Simulation summary

SSeZn₂ (space group Pmm2, orthorhombic) / mBJ / computed largest spacing between adjacent energy levels near the Fermi level: 3.118 eV / computed energy separation between the highest filled and lowest empty states: 3.118 eV
B₃H₈K (space group P2₁/m, monoclinic) / DFT (r2SCAN) / computed largest spacing between adjacent energy levels near the Fermi level: 6.517 eV / computed energy separation between the highest filled and lowest empty states: 6.517 eV
Pb₄SeTe₃ (space group Pmmm, orthorhombic) / mBEEF / computed largest spacing between adjacent energy levels near the Fermi level: 0.644 eV / computed energy separation between the highest filled and lowest empty states: 0.644 eV
GeS₂ (space group Pc, monoclinic), substitutional B impurity at the Ge site (site 5 of 6), site fraction 1/12 / hybrid DFT (HSE06) / computed largest spacing between adjacent energy levels near the Fermi level: 2.571 eV / computed energy separation between the highest filled and lowest empty states: 0.544 eV / net magnetic moment of the simulation cell (spin only): 1 Bohr magnetons / max. atomic spin moment m_s: 0.241 Bohr magnetons [lab value: undoped GeS2 (amorphous): optical gap 3.15 eV]
Y2C3N6 (space group R-3c) / DFT-PBEsol / computed largest spacing between adjacent energy levels near the Fermi level: 3.891 eV / computed energy separation between the highest filled and lowest empty states: 3.891 eV
SSc₂Se₂ (space group Immm, orthorhombic), substitutional As impurity at the Se site, with 10% arsenic / hybrid DFT (HSE06) (remark: doubtful: the cell isn't fully relaxed) / computed largest spacing between adjacent energy levels near the Fermi level: 0.467 eV / computed energy separation between the highest filled and lowest empty states: 0.467 eV / net magnetic moment of the simulation cell (spin only): 1 Bohr magnetons / max. atomic spin moment m_s: 0.430 Bohr magnetons
F₄Ge₂O (space group Cc, monoclinic), neutral H at an interstitial site, simulation box of 28 atoms / DD-r²SCANH (remark: doubtful) / computed largest spacing between adjacent energy levels near the Fermi level: 4.979 eV
MgPb₂Se₄Sn (space group P-1, triclinic), substitutional Cl impurity at the Se site (next to 1 Mg, 3 Pb and 2 Sn), site fraction 1/16 / hybrid DFT (HSE06) / computed largest spacing between adjacent energy levels near the Fermi level: 0.795 eV / computed energy separation between the highest filled and lowest empty states: 0.000 eV
CsS₂Yb (space group R-3m, rhombohedral), substitutional Te impurity at the S site, site fraction 1/14 / PBE0 (remark: 4f levels left out) / computed largest spacing between adjacent energy levels near the Fermi level: 3.523 eV / computed energy separation between the highest filled and lowest empty states: 3.523 eV
RbC2N2I3 (space group Pmmn), Se substituting for I (1-fold site), 1 in 12 / HSEsol / computed largest spacing between adjacent energy levels near the Fermi level: 2.470 eV / computed energy separation between the highest filled and lowest empty states: 1.335 eV / net magnetic moment of the simulation cell (spin only): 1 Bohr magnetons / max. atomic spin moment m_s: 0.242 Bohr magnetons
Cd₆SSeTe₄ (space group Cm, monoclinic), neutral Cd vacancy (site 2 of 6), simulation box of 24 atoms / SCAN+rVV10 / computed largest spacing between adjacent energy levels near the Fermi level: 0.873 eV / computed energy separation between the highest filled and lowest empty states: 0.000 eV
AlBiCdTe (space group R3m, rhombohedral) / DFT (LDA) / computed largest spacing between adjacent energy levels near the Fermi level: 0.247 eV / computed energy separation between the highest filled and lowest empty states: 0.247 eV
α-Ga₂O₃ (space group R-3c, rhombohedral), substitutional Au impurity at the Ga site, site fraction 1/16 / DD-RSH-CAM / computed largest spacing between adjacent energy levels near the Fermi level: 4.452 eV / computed energy separation between the highest filled and lowest empty states: 4.452 eV / net magnetic moment of the simulation cell (spin only): 2 Bohr magnetons / max. atomic spin moment m_s: 1.030 Bohr magnetons [lab value: undoped Ga2O3 (α, corundum, R-3c): band gap 5.1 eV]
SeTeTlY (space group P-6m2, hexagonal) / evGW0@r²SCAN / computed largest spacing between adjacent energy levels near the Fermi level: 1.449 eV / computed energy separation between the highest filled and lowest empty states: 1.449 eV
F₆NiSn (space group R-3, rhombohedral) / hybrid DFT (HSE06) / computed largest spacing between adjacent energy levels near the Fermi level: 5.362 eV / computed energy separation between the highest filled and lowest empty states: 5.362 eV / max. atomic spin moment m_s: 1.818 Bohr magnetons
O₄SiZn₂-V, substitutional Sn impurity at the Si site, site fraction 1/4 / hybrid DFT (HSE06) / computed largest spacing between adjacent energy levels near the Fermi level: 3.324 eV / computed energy separation between the highest filled and lowest empty states: 3.324 eV [lab value: undoped O4SiZn2 (willemite, R-3): band gap 5.4 eV]